First-principles data

Crystal & Symmetry & System & Functional & Remark & Result & observed \\
\hline
Cr3 Si1 Te3 & R$\bar{3}$m & - & r2SCAN, by a search for non-collinear orders & - & M$_{tot}$ (noncollinear) 0.00 μB per formula unit & - \\
tellurium & R32 & treated as non-magnetic & r2SCAN+rVV10 & - & density ρ 5.05 g/cm^3; E$_{coh}$ 2.36 eV/atom & Te (P3121): cohesive energy 197 kJ/mol, or 2.04 eV per atom (heat of atomisation); Te (rhombic): density 6.24 g/cm³ (293 K) \\
Al1 Re1 Ti2 & Cmcm & - & r2SCAN meta-GGA & - & total magnetic moment per atom 0.0 μB per atom & - \\
Al1 Cs1 Se2 & C2/c & - & SCAN & - & density ρ 3.84 g/cm^3 & - \\
Ba2 O6 Ru1 & Amm2 & - & r2SCAN meta-GGA & - & heat of formation -1.9 eV/atom & - \\
Ga2 Ge7 & P$\bar{4}$3m & - & r2SCAN meta-GGA & - & density ρ 5.23 g/cm^3; signed distance to the hull of all other phases (positive above) 184 meV per atom; E$_{coh}$ 3.46 eV/atom; DOS at the Fermi level 0.13 per eV per atom & - \\
(102)-oriented As2 Be2 Mn2 Te10 Zn9 surface & P4$_2$/nmc & - & r2SCAN+rVV10 & may be polar & surface energy 0.6 J/m^2 & - \\
Ge5 Nb1 & P2 & - & r2SCAN meta-GGA & - & heat of formation 0.0 eV/atom & - \\